DFT-LDA run on tetragonal LaZrPd6 (P4/mmm, no. 123), neutral palladium vacancy (next to 4 La and 8 Pd), periodic cell with 32 atoms finished: density of states within about 0.4 eV of the Fermi level = 0.210 states/eV per atom
DFT-LDA run on trigonal Mg2Zn4SeTe5 (P3m1, no. 156), neutral zinc-on-tellurium antisite defect (site 5 of 5), periodic cell with 36 atoms (remark: doubtful: a missing or small moment may come from starting with too little spin, or none) finished: net spin moment of the cell = 0.000 μB, largest spin moment on one atom = 0.000 μB
HSE06+D3 run on triclinic ordered Al0.5Ga1.5Te5 (P1, no. 1) finished: theoretical band gap = 1.0 eV
HSE06 hybrid DFT run on monoclinic KNaRu2O6 (C2/c, no. 15) (remark: not the ground state) finished: lattice constant a = 8.148 Å, lattice constant b = 13.59 Å, lattice constant c = 7.017 Å, β of the conventional cell = 101.8 °
MGGAC run on monoclinic AsSeCl (P2_1/m, no. 11), nanosheet, 2 monolayers finished: ionization potential = 6.5 eV
PET-MAD-S 1.6 (machine-learned potential) run on monoclinic Sc3AsTe(010) surface (P2_1/m, no. 11), film thickness 7.9 Å finished: surface energy = 1.2 J/m²
r2SCAN+D3(BJ)-ATM run on orthorhombic NaScP2S6 (Fdd2, no. 43), hafnium incorporated on the scandium sublattice, 1 out of 4 finished: net spin moment of the cell = 1 μB, largest spin moment on one atom = 0.360 μB
r2SCAN+rVV10 run on orthorhombic Ti6RuCu5(010) surface (Cmm2, no. 35), film thickness 6.5 Å finished: work function = 4.3 eV
DFT-LDA run on orthorhombic Al2S3 (Cmc2_1, no. 36) finished: theoretical band gap = 2.4 eV [experiment: Al2S3 (α, P61): band gap 4.1 eV (300 K)]
HSE06 hybrid DFT run on rhombohedral Ca3La2 (R-3m, no. 166), neutral calcium interstitial, 35-atom supercell, Ca-rich conditions (remark: doubtful: it includes the strain energy of another functional's geometry) finished: defect formation energy = 2.4 eV
r2SCAN meta-GGA run on B5P2As2Sb (R3m), neutral As vacancy (site 1 of 2), 30-atom cell finished: net spin moment of the cell = 1.013 μB, largest spin moment on one atom = 0.242 μB
vdW-DF3-opt2 run on cubic Nb3Cr3C (Fd-3m, no. 227), tungsten incorporated on the chromium sublattice (6-fold site), 1 out of 12 (remark: doubtful: the average over energy may be far from the value at the Fermi level itself, and can even change the other way) finished: density of states within about 0.4 eV of the Fermi level = 0.817 states/eV per atom
PBEsol+DMFT run on tetragonal MnAlSi(001) surface (P4/nmm, no. 129), film thickness 11.4 Å finished: largest lasting moment of a d shell in the paramagnet = 1.525 μB, largest instantaneous moment of a d shell = 2.346 μB, mass enhancement of the quasiparticles = 3.206
HSE06 hybrid DFT run on monoclinic Pb4SSeTe2 (Pm, no. 6), neutral lead vacancy (next to 1 S), periodic cell with 32 atoms finished: theoretical widest gap near the Fermi level = 0.524 eV
r2SCAN meta-GGA run on hexagonal CeAgPb (P6_3mc, no. 186) finished: net moment = 0.3 μB per atom
r2SCAN meta-GGA run on orthorhombic LaAuGaAl2(100) surface (Imm2, no. 44), film thickness 4.3 Å finished: mean distance to the nearest neighbour = 2.712 Å, distance between the film's outermost nuclei = 2.460 Å, shortest distance between two atoms = 2.577 Å